{"formula": "H/Si(110) (H-capped everywhere but the reacting site)", "case": "band of the bend of SiH bonded to three Si (2 modes per cell) at the reacting site before the step Cl* + H* → HCl(g) (at two top atoms that face each other across a trough (Ge-Cl and Ge-H)), slab model with a cell area of 1.3 nm²", "xc": "r²SCAN+rVV10", "position of the band's lowest-lying mode in the harmonic approximation [cm⁻¹]": 616, "highest harmonic normal-mode frequency within the band [cm⁻¹]": 633}
{"formula": "hydroxylated rutile SnO2(110), with 4.7 terminal OH and 4.7 bridging OH per nm²", "case": "etch step *Sn + *OH + HCl(g) + H2O(g) → *Sn-Cl + H2O(g) + H2O(g) (HCl turning OH into H2O, with H2O as the proton's relay), 1.29 nm² cell", "xc": "r²SCAN+rVV10", "remark": "sensitive to the slab's thickness", "change in outward dipole moment per cell after the reaction step and removal of any gaseous product, relative to the surface before the step [e Å]": -0.15}
{"formula": "gas-phase ligand exchange between Ti(CH₃)Br₃ and Al(CH₃)₃ to form Ti(CH₃)₂Br₂ and Al(CH₃)₂Br", "xc": "ωB97X-D3(BJ)", "molar entropy of the transition structure for elementary step 1 of 2 on the singlet PES relative to the separated reactants (298 K, 1 bar) [J/(mol K)]": -181.3, "zero-point part of the activation enthalpy with respect to the separated reactants in step 1 of the 2-step singlet mechanism [kJ/mol]": 5.4}
{"formula": "EtCpH-forming step cyclo[C(CH₂CH₃)CH₂CH₂CHCH]* → EtCpH* + H* on Ir (100)", "case": "EtCpH: 1-ethylcyclopentadiene", "xc": "harmonic transition-state theory on rev-vdW-DF2", "remark": "this method missed its lab check on barriers", "log10 of the forward rate coefficient in s⁻¹ at 200 °C": 12.9, "log10 of the forward rate coefficient in s⁻¹ at 300 °C": 12.9, "log10 of the forward rate coefficient in s⁻¹ at 400 °C": 12.9, "common logarithm of the rate constant of the back reaction in s⁻¹ per site, at 300 °C and unit coverages": 4.5}
{"formula": "grain boundary diffusion of Sn along the Σ5 (310)[001] symmetric tilt grain boundary in fcc Rh", "xc": "RPBE", "remark": "the same calculation in r2SCAN missed its lab check", "ΔE_sub of Sn relative to the most stable Sn state there [eV]": 0.00, "energy of substitutional Sn paired with an Rh-site vacancy, relative to the lowest-energy Sn state there [eV]": 0.76, "ΔE_int for Sn (interstitial or interstitialcy, relative to the most stable Sn state there) [eV]": 0.87}
{"formula": "amorphous gallium zinc oxide with an atomic Ga:Zn ratio of 2:1", "case": "O atom (bonded to 3 Ga; 3.08 Å from the defect) at an O vacancy (charge 0; the missing O was bonded to 2 Ga and 1 Zn; nearest metals Ga at 1.4 Å, Zn at 1.7 Å, Ga at 1.8 Å, Zn at 3.3 Å and Ga at 3.5 Å)", "xc": "HSE06 on r²SCAN geometries", "remark": "such values missed their lab check; a learned potential made the glass", "¹⁷O quadrupolar coupling constant C_Q [MHz]": 4.37}
{"formula": "the aqueous equilibrium [Fe(CH2N5)(H2O)5]⁺ + CH2N5⁻ ⇌ [Fe(CH2N5)2(H2O)4] + H2O", "case": "ligand, in any protonation state: 5-aminotetrazolate", "xc": "PBE0-D3(BJ)/SMD//B3LYP-D4 with 12 explicit outer waters", "remark": "the same calculation in ωB97M-V/SMD missed its lab check; the method's mean absolute error on like measurements is 3.3 log units", "log K for binding at 25 °C": -0.8}
{"formula": "diffusion of the pair of substitutional Co and a vacancy on Ni sites along the (110) twin boundary in MnP-type NiSi", "xc": "DFT-r2SCAN", "remark": "not checked against measurements", "defect segregation energy with respect to bulk NiSi (negative = bound) [eV]": -0.45}